formula & system & method & remark & result \\
\hline
Mo substituting for Ru at the Σ3 (111)[1-10] symmetric tilt grain boundary in RuAl with the CsCl structure & substituting for Ru 1.2 Å from the boundary plane, one solute atom per 0.62 nm² & r2SCAN & not checked against measurements & solute segregation energy, referenced to a substitutional site in bulk RuAl (negative values favour segregation) -0.77 eV \\
H adatom on N(CH$_3$)$_2$-precovered, Si-terminated Mo$_3$Si(110) (3.7 N(CH$_3$)$_2$ per nm²) & 1.35 nm² cell & RPBE//rev-vdW-DF2 & the same calculation in rev-vdW-DF2 missed its lab check on clean surfaces; the search may have missed a lower arrangement of the layer & reaction energy of formation from gaseous H$_2$ 0.06 eV; E$_{ads}$ − E$_{ads}$(clean surface), positive if weaker 0.00 eV \\